Simulation summary

The band of the bend of OH bonded to two Hf (the 2nd highest in wavenumber of 3 such; 4 modes per cell) on hydroxylated m-HfO₂(001) (7.6 μ-OH per nm²) (lateral cell size 1.1 nm²) was studied in HSE06-D3(BJ) (remark: not checked against measurements), where its surface-normal component of the infrared intensity per cell equals 79 km/mol. Within LDA, monoclinic (P21/c) HfO₂ with La on 3.12% and Y on 3.12% of cation sites and compensating vacancies on 1.56% of O sites (zero external stress, random alloy modelled by one Hf₃₀LaYO₆₃ SQS) (remark: not checked against measurements) is found to have a shortest axis of the pseudocubic unit cell of 5.070 Å, a middle pseudocubic lattice parameter of 5.166 Å and a longest pseudocubic lattice parameter of 5.231 Å. The reaction HF(g) → F(surface) + 1/2 H2(g) on reconstructed clean C54-TiSi₂(001) after adsorption of 7.7 F per nm² (lateral cell area of 1.57 nm²) was studied in r2SCAN+rVV10 (remark: not checked against measurements; a rebuilt layer, which a real surface needn't reach), where its average reaction energy from zero to this coverage equals -1.65 eV. one N atom on free-standing graphene with a two-atom vacancy (in its as-landed position) was studied in rev-vdW-DF2 on r2SCAN+rVV10 geometries (remark: bonds of the sheet break open; the spin state depends on the k-mesh), where its net spin magnetic moment μs equals 0.00 Bohr magnetons.